Calculated properties

gas-phase ion-pair dissociation e⁻ + YOBr → YO⁺ + Br⁻ + e⁻ by PBE0-D3(BJ)//ωB97X-D3(BJ) (remark: not checked against measurements) => thermodynamic threshold (T = 0 K) 6.94 eV
(001)-oriented polar orthorhombic HfO$_2$ (space group Pca2_1) between short-circuited tungsten-terminated WN(0001) electrodes, 8-cation-layer film, WN (NiAs structure) strained to the film lattice, abrupt monodomain model, polarization referenced to the cubic fluorite phase and pointing from the first layer to the last by r2SCAN+rVV10 (remark: not checked against measurements; the electrode is strained by up to 6.7%) => average Bader charge of the cations in cation plane 7 2.65 e, average Bader charge of the cations in cation plane 8 2.30 e
α-Ta2C in P-3m1, r2SCAN structure by PBEsol + Boltzmann transport with a constant mean free path (remark: not checked against measurements) => transverse orbital magnetoresistance ratio averaged over three axes for field times mean free path of 100 T nm 2.1 %, transverse orbital magnetoresistance ratio averaged over three axes for field times mean free path of 1000 T nm 82 %, longitudinal orbital MR ratio [ρ(B) − ρ(0)]/ρ(0) at Bℓ = 100 T nm, three-axis mean 1.5 %, longitudinal orbital MR ratio [ρ(B) − ρ(0)]/ρ(0) at Bℓ = 1000 T nm, three-axis mean 43 %
rhombohedral zinc indium gallium oxide (ZnInGaO$_4$) in R3m, tin substituting for indium (SnIn), ordered structure, +1 charge state by PBEsol => distance between Sn and its 6 nearest O neighbours 2.11 Å, spring constant along the Sn–O axis for each of the 6 nearest O atoms 5.8 eV/Å²
the reaction CCHCH2CO* + O* → CCHCHCO* + OH* on Ru(0001) by harmonic transition-state theory on RPBE//rev-vdW-DF2 => log10(k$_f$/s⁻¹) at 200 °C, per site at unit coverages 0.6, log10(k$_f$/s⁻¹) at 300 °C, per site at unit coverages 2.8, log10(k$_f$/s⁻¹) at 400 °C, per site at unit coverages 4.3, log10(k$_{rev}$/s⁻¹) at 300 °C, per site at unit coverages 5.3
Si dangling bond (backed by three N) near the interface of SiO2 on Si3N4, in the amorphous Si$_3$N$_4$, 2.0 Å away from interface 1 by HSE06 (remark: one site in one model) => net spin moment, q = -1 0.00 Bohr magnetons, shortest bond distance from the Si atom, to a neighbouring N, charge state -1 1.809 Å, atomic charge of Si in the intrinsic atomic orbital basis, charge state -1 0.58 e
(112) slab of tetragonal WSi$_2$ with one Ru atom substituted at the W site 3.1 Å below its Si-terminated surface by RPBE on rescaled rev-vdW-DF2 geometries (remark: the same calculation in rev-vdW-DF2 missed its lab check on pure metals) => formation energy of substitutional Ru on the W site (referenced to the elemental solids) -0.55 eV, segregation energy ΔE$_{seg}$ referenced to a like site 5.1 Å beneath the surface (negative values favour this site) -0.17 eV
the aqueous cleavage of the Si-O bond of Si(OSiH3)(OH)2-OH (a cluster model of SiO2) by HF, 3 further explicit waters, etchant at 1 mol/L, associative path by ωB97M-V/SMD//B3LYP-D4 (remark: this method missed its lab check) => E$_{elec}$(TS3, Si–O cleavage) − ΣE_elec(isolated reactants) -34.6 kJ mol⁻¹, relative electronic energy of the product complex (separated reactants set to zero) -64.5 kJ mol⁻¹
surface reaction Ti(CH$_3$CH(CH$_2$)CH$_3$)Br$_3$(ads) → Ti(CH$_3$C(CH$_2$)CH$_3$)Br$_3$(ads) + H(ads) on Al-terminated Al$_3$Ti(110) by r2SCAN+rVV10//rev-vdW-DF2 (remark: this method puts whole depositions too far uphill) => energy change of the surface reaction, each species adsorbed on its own 0.46 eV
bulk HfF4 in C2/c, etch reaction HfF4(s) + 3 H(Me2amd)(g) → HfF(Me2amd)3(g) + 3 HF(g) (Me2amd = N,N'-dimethylacetamidinate) by HSE06-D3(BJ)//r2SCAN+rVV10 (remark: only r2SCAN+rVV10 has a lab check's verdict) => overall reaction energy per atom removed 3.51 eV
Σ33 [1-10](225) symmetric tilt boundary in NiAl (CsCl structure) by r2SCAN (remark: a lower structure may exist; may depend on the cell's size) => radius of the largest empty sphere, measured to the nearest atom center 2.04 Å
diamond-cubic Ge in Fd-3m, N on Ge's site next to Si on Ge's site, net spin 1 μB at charge 0 and 0 μB at charge -1 by r2SCAN (remark: from an extrapolated curve; such barriers missed their lab check, and real ones can be far lower) => classical e⁻ capture barrier (CCD curve crossing, q$_{initial}$ = 0) 0.02 eV, Marcus barrier for conduction-band electron capture by the 0 charge state 0.01 eV, activation barrier for capture of a hole at charge -1, Marcus model 0.01 eV